Task: estimate the DD-PBE0 on HSE06 geometries result for the Se–vacancy complex (Se_P–V_In) in cubic indium phosphide (space group F4̄3m, No. 216) (charge -1, spin 1/2, about Cs symmetry, nucleus: P with 4 In at 2.56 to 2.57 Å, 4.05 Å from the atom with the most spin) (remark: the isotropic part lacks core polarization).
Answer: isotropic hfcc a(³¹P) 26.0 MHz and ³¹P anisotropic hyperfine coupling constant b (A∥ = a + 2b) 15.4 MHz

Task: estimate the ωB97M-V//r²SCAN+rVV10 result for the reaction Hf* + 4 F* + 4 HI(g) → Hf vacancy + HfI4(g) + 4 HF(g) at a top Hf atom (originally bonded to 6 F) on a-HfOF₂ (periodic surface cell, 1.39 nm² in area) (remark: r2SCAN+rVV10 missed its lab check on which materials etch; one site of one small amorphous model).
Answer: overall reaction energy, normalized per atom removed 4.42 eV

Q: What does rev-vdW-DF2 give for AlH(CH₃)(ads) → Al(CH₃)(ads) + H(ads) on RuAl(110) with mixed Al/Ru termination (remark: this method puts whole depositions too far uphill)?
A: The ΔrE for separately adsorbed species is 0.09 eV.

Q: What does LAK on r²SCAN geometries give for a Zn atom (neighbours O at 1.86, 1.88 and 1.94 Å; nearest metal In at 2.97 Å; 4.1 Å from the defect) at an O vacancy holding one H (charge 0; as H on metal; the missing O was bonded to 1 In, 1 Ga and 1 Zn; nearest metals Ga at 2.0 Å, In at 2.1 Å, Zn at 2.5 Å, Zn at 3.3 Å and Zn at 3.7 Å) in amorphous mixed oxide of indium, gallium and zinc in the atomic proportions 5:1:6 (remark: not checked against measurements; a learned potential made the glass; it may ionize in a larger cell; the isotropic part lacks core polarization; this form is never the stable one in HSE06)?
A: The ⁶⁷Zn isotropic hyperfine parameter A_iso is 5.8 MHz, the principal value of A(⁶⁷Zn) with the smallest magnitude is -0.7 MHz, the intermediate-magnitude principal value of the ⁶⁷Zn hyperfine tensor is 1.3 MHz and the largest-magnitude ⁶⁷Zn A-tensor principal component is 16.8 MHz.

Task: estimate the r²SCAN+rVV10 result for a 2-atom Au cluster on CH₃-terminated Si(111), with one CH₃ per top-layer Si atom (putative global minimum, unreacted with the surface) (remark: this method missed its lab check; may include a change of the surface itself; an atom lies within the surface; includes the cost of raising sunken adatoms to the surface; the intact adatom is only metastable).
Answer: Eb/n relative to isolated adatoms (positive = attractive) 1.00 eV and dissociation energy for loss of one atom as an isolated adatom 2.00 eV

Task: estimate the optB88-vdW//rev-vdW-DF2 result for CoCl₂* on CoSi₂(111) (Si-terminated) with 10.8 H per nm² pre-adsorbed (slab area 1.12 × 10⁻¹⁴ cm² per cell) (remark: the same calculation in rev-vdW-DF2 missed its lab check on clean surfaces).
Answer: adsorption energy E_ads (negative = bound) -3.33 eV and adsorption energy difference from the bare surface (positive if weaker) 0.04 eV

Task: estimate the GGA-PBEsol result for Ruddlesden-Popper Sr5Ti4O13 with 2 Al for Ti and 1 O vacancy in 2 formula units (lowest arrangement found, stress-free, space group C2, the ideal Ruddlesden-Popper cell's axes a ≤ b) (remark: not checked against measurements).
Answer: cell length a 3.846 Å, length of lattice vector b 3.846 Å, c 35.871 Å, unit-cell volume per formula unit (V/Z) 265.32 Å3 and average inter-octahedral bond angle at the shared anions 171.4 deg

Q: What does HSE06 hybrid DFT give for Cr on Si's site in Si2N2O (space group Cmc21) (net spin 2 μB at charge 0 and 3 μB at charge -1) (remark: such values missed their lab check)?
A: The Franck–Condon relaxation energy in charge state 0 after a vertical transition from charge state -1 is 1.15 eV, the Huang-Rhys parameter for charge state 0, from the relaxed geometry of charge state -1 is 23, the effective vibrational quantum ħΩ at charge 0 along the generalized coordinate Q between charge states 0 and -1 is 44 meV, the Franck–Condon relaxation energy in charge state -1 after a vertical transition from charge state 0 is 1.15 eV, the Huang-Rhys parameter for charge state -1, from the relaxed geometry of charge state 0 is 22 and the effective vibrational quantum ħΩ at charge -1 along the generalized coordinate Q between charge states 0 and -1 is 44 meV.

Q: What does HSE06-D3(BJ)//r²SCAN+rVV10 give for the etch reaction PdCl2(s) + 2 Hhfac(g) → Pd(hfac)2(g) + 2 HCl(g) of bulk solid phase of PdCl₂ (space group Pnnm) (remark: only r2SCAN+rVV10 has a lab check's verdict)?
A: The overall reaction energy, normalized per atom removed is 1.70 eV.

Task: estimate the r²SCAN on r²SCAN+rVV10 geometries result for a C atom (in C3H7O; bonded to H, O and 2 C) of reacted iPrOH (split into C3H7O (on Ti) and H (on Ti)) on adsorbate-free Ti (0001) facet (0.84 nm⁻² coverage) (remark: other products may be lower).
Answer: C Bader charge (ground state) 0.41 e, q_Bader(C) with the core hole (hole charge included) -0.64 e and adsorbate's uptake of Bader electrons in response to core ionisation (overstates the charge transfer) 0.45

Q: What does r²SCAN+rVV10 give for the etch step (*O)SiF3 + CF2(g) → SiF3-CF2-*O (CF2 inserting into the Si-O back bond; once the site has reacted with 2 HF) on amorphous SiO₂ slab carrying 4.1 F atoms per nm² of surface (initial-state d(Si–F) = 1.56, 1.57, 1.57 Å, d(Si–O) = 1.60 Å, broken bond 1.60 Å, 1.45 nm² surface cell) (remark: not checked against measurements; an adsorbed atom ends beneath the surface; one patch of a glass that a learned potential made; one site of one small amorphous model; the surface is metastable, as it has a lower form)?
A: The reaction energy at the most favourable site found (product relative to separated reactants) is -1.14 eV.

Task: estimate the rev-vdW-DF2 result for the band of the Ru-O stretch of O bonded to two Ir and Ru (one mode per cell) at the reacting site after the step RuCp2 → Ru(C5H5)* + C5H5* on (2×2)-O/Ir(111), 0.25 ML in fcc hollow sites (computational cell 1.0 nm² in area) (remark: the product may have lower forms).
Answer: average length of the stretching bonds 1.987 Å

Q: What does r²SCAN+rVV10 on rev-vdW-DF2 geometries give for an ordered monolayer of the thiol C11H25NS (R-SH → RS* + H*, R = 11-aminoundecyl, H* on a surface anion) on bare GaN(10-10) (4.06 molecules per nm², 2 per cell) (remark: not checked against measurements)?
A: The ΔE_rxn per molecule (vs uncoated surface + gas, negative if favourable) is -3.91 eV.

Task: estimate the rev-vdW-DF2//r²SCAN+rVV10 result for the reaction O-InMe2* → O-In(CH2)* + CH4 (hydrogen transfer between ligands; following O-H* + InMe3 → O-InMe2* + CH4; the grafted In is bonded to one O and one OH of the surface) on hydroxylated bixbyite In₂O₃(111) with 3.4 bridging OH/nm² (slab model with a 1.78 nm² lateral cell) (remark: not checked against measurements; charge probably enters the slab's conduction band, so it's sensitive to the k-mesh and method).
Answer: overall reaction energy, products separated 1.45 eV, ΔE_rxn (adsorbed products, before desorption) 1.33 eV and energy required to desorb the gaseous product 0.12 eV

Q: What does r2SCAN meta-GGA give for an O atom (bonded to 1 In, 1 Ga and 2 Zn; to 1 In, 1 Ga and 1 Zn without the defect; 3.41 Å from the defect) at an O vacancy (charge 0; the missing O was bonded to 1 In, 1 Ga and 2 Zn; nearest metals In at 1.6 Å, Ga at 1.9 Å, Zn at 2.1 Å, Zn at 2.1 Å and Zn at 3.5 Å) in amorphous mixed oxide of indium, gallium and zinc in the atomic proportions 1:3:6 (remark: not checked against measurements; a learned potential made the glass; with the core hole its sign may differ)?
A: The initial-state O 1s core-level shift (CLS) from the mean O binding energy in the defect-free film is 0.24 eV and the O 1s binding energy shift in the initial-state approximation, relative to the same atom without the defect is 0.51 eV.

Task: estimate the r²SCAN+rVV10 result for a free-standing (0001) film of 6 cation layers cut from hexagonal (P-3m1) La2O3 (indexed on a 3.9 × 3.9 × 6.1 Å cell, 2×2 cell, bare, doped with 1 Y for La per 53 Å² cell, dopants in the outermost cation layer) (remark: this method missed its lab check).
Answer: energy of segregation from the film centre (negative if exothermic) 0.288 eV per Y

Task: estimate the r2SCAN meta-GGA result for Mg substituting for Cu (Mg_Cu) in cuprous oxide (space group Pn3̄m, No. 224) (spin state with total moment 0 μB for defect charge +1 and 1 μB for defect charge 0) (remark: it has rearranged away from the named sites; depends on the cell's size; such energies were too low in their lab check).
Answer: photon energy of vertical emission on electron capture at charge +1, if radiative 0.18 eV, optical ionization energy (vertical) for electron detrapping from charge 0 0.30 eV, Eem for hole capture at q = 0 (vertical, if radiative) 0.49 eV and vertical optical ionization energy, hole to the valence band, initial charge state +1 0.61 eV

Task: estimate the r²SCAN+rVV10 with HSE06 band edges result for Ge substituting for Se (Ge_Se) in MgZnSe₂ (space group P4̄m2, No. 115) (ordered alloy, at the chemical-potential limit that minimizes the defect formation energy, μ_Ge = 0 eV and μ_Se = -1.66 eV referenced to the elements) (remark: an unsure finite-size correction; not checked against measurements).
Answer: E_form at the VBM (q = +3) 0.68 eV

Task: estimate the binary-encounter-Bethe (BEB) theory on G0W0 levels//ωB97X-D3(BJ) result for gaseous Bi(SH)2 (name: bis(sulfanyl)bismuth) (remark: this method missed its lab check).
Answer: maximum total electron-impact ionization cross section 14.3 Å²

Task: estimate the HSE06 on r²SCAN geometries result for an In atom (bonded to 6 O; 3.60 Å from the defect) at an O vacancy (charge 0; the missing O was bonded to 3 In and 1 Ga; nearest metals In at 1.7 Å, In at 2.0 Å, Ga at 2.4 Å, In at 2.7 Å and In at 3.6 Å) in amorphous In-Ga oxide (In:Ga = 3:1) (remark: such values missed their lab check, which had only other elements; a learned potential made the glass).
Answer: ¹¹⁵In quadrupole coupling C_Q (eQV_zz/h) 201 MHz

Task: estimate the r2SCAN meta-GGA result for an unsupported 1.11-nm-thick nanosheet with (001) faces, made of nickel monosilicide (space group Pnma, No. 62) (16-atomic-layer slab, Si-terminated on both sides, unrelaxed spacing of 0.59 Å to the subsurface Ni layer, ordered H adlayer of 5.9 atoms/nm² on the top surface) (remark: not checked against measurements).
Answer: [E(slab + n H) − E(slab) − (n/2) E(H₂)]/n without ZPE -0.55 eV

Task: estimate the CCSD(T)//ωB97X-D3(BJ) result for the gas-phase reaction TaBr₄Cl + HCl → TaBr₃Cl₂ + HBr (remark: the same calculation in ωB97M-V missed its lab check on activation energies; its basis overbinds saddles with such heavy atoms, so the barrier is probably too low).
Answer: H(TS) − H(separated reactants) at 298 K on the singlet (S = 0) surface 13.8 kJ/mol

Q: What does HSE06 on r²SCAN+rVV10 geometries give for SrTiO₃ perovskite with 2 Na on Sr sites and 1 oxygen vacancy per 8 f.u. (space group P1, fully optimized lattice, most stable atomic arrangement found) (remark: not checked against measurements; its symmetry isn't settled)?
A: The calculated VBM–CBM gap is 3.5 eV.

Task: estimate the GGA-PBEsol result for the band of the S-H stretch of weakly hydrogen-bonded SH bonded to Ge (3 modes per cell) on Ge(100)-(2×1), with one SH and one H on each dimer, and every SH on the same side of the row (1.3 nm² cell) (remark: not checked against measurements; rough, from few k-points).
Answer: IIR per cell (in-plane, x + y) 870 km/mol

Q: What does r²SCAN+rVV10 give for the reaction Si-H + CH3OH → Si-OCH3 + H2 of one molecule with one Si-H bond in hydrogenated amorphous silicon (a-Si:H) containing 10% hydrogen (H₁₂Si₁₀₈ supercell) (for the bond with the lowest-lying transition state identified) (remark: barely checked against measurements; a learned potential made the glass; probably about 0.2 eV too low, to judge by coupled cluster on molecules)?
A: The barrier height from the molecule's lowest-energy configuration adjacent to the bond is 1.36 eV.

Q: What does rev-vdW-DF2 give for SiCl₄* on TaSi₂(101̄2) (Si-terminated) with 6.5 Br per nm² pre-adsorbed (slab area 1.53 × 10⁻¹⁴ cm² per cell)?
A: The net adsorbate charge (Bader partitioning of the electron density) is -0.01 e, the ΔΦ_ads is -0.05 eV and the highest harmonic vibrational frequency of the adsorbate is 595 1/cm.

Task: estimate the r²SCAN+rVV10 result for rock salt AlN with Ca on 12.5% of the cation sites and Sn on 12.5% of the cation sites (stress-free, one quasi-random Al36Ca6Sn6N48 cell).
Answer: average Bader charge of Al 2.52 e, average Bader charge of Sn 2.20 e, average Bader charge of Ca 1.39 e and average Bader charge of N -2.34 e

Q: What does RPBE-D3//r²SCAN+rVV10 give for hexafluoroacetylacetone (enol) adsorbed on hydroxylated β-Ga2O3(010), with 5.8 terminal OH and 5.8 bridging OH per nm² (molecular adsorbate, areal density 0.73 nm⁻²) (remark: not checked against measurements)?
A: The adsorption energy (negative if bound) is -0.42 eV.

Task: estimate the HSE06 hybrid DFT result for interstitial Cu in rutile GeO2 (space group P42/mnm) (remark: a lower state may be missing; this method missed its lab check on levels).
Answer: zero-phonon energy for hole capture at a centre of charge +1 2.58 eV, structural relaxation energy after a defect of charge +1 captures a hole 1.69 eV, mean energy of the phonons coupled to hole capture by a centre of charge +1 58 meV, ΔEb (classical, nonradiative hole capture, q = +1) 0.12 eV, luminescence peak if a centre of charge +1 captures a hole radiatively 0.89 eV and emission FWHM at room temperature for hole capture in charge state +1 0.82 eV

Q: What does r²SCAN ΔSCF on r²SCAN+rVV10 geometries give for a C atom (bonded to 2 H and 2 C; one of 2 alike) of intact adsorbed BuNH2 on hydroxylated (001) face of anatase-phase TiO₂ bearing 4.7 terminal OH groups per square nanometer (0.78 nm⁻² coverage) (remark: the real surface's full reconstruction is left out; at best metastable, as a reacted form is lower)?
A: The C 1s binding energy (referenced to the vacuum level of the adsorbate-free surface, calibrated to one measured line) is 290.45 eV.

Task: estimate the r2SCAN meta-GGA result for interstitial Na at the C-core 90° Lomer dislocation in silicon carbide (space group F4̄3m, No. 216) (Burgers vector 1/2⟨110⟩, line along ⟨110⟩, glide plane (001), core structure: 5/7 ring, one defect per 12.3 Å of line) (remark: this method missed its lab check in Si; the crystal between the cell's cores is strongly sheared).
Answer: dislocation binding energy of the defect with charge +1, positive if attractive 4.91 eV

Task: estimate the rev-vdW-DF2//r²SCAN+rVV10 result for the reaction Al(acnac)2* + F* + Hacnac(g) → Al(acnac)3* + HF(g) (acnac = 4-iminopent-2-en-2-olate) at a top Al atom (originally bonded to 3 O and 3 F) on F-terminated α-Al₂O₃(0001) (15.3 F/nm²) (periodic surface cell, 1.37 nm² in area) (remark: not checked against measurements; a state may be metastable; crowded by its periodic images).
Answer: ΔE_uptake of the ligand 0.91 eV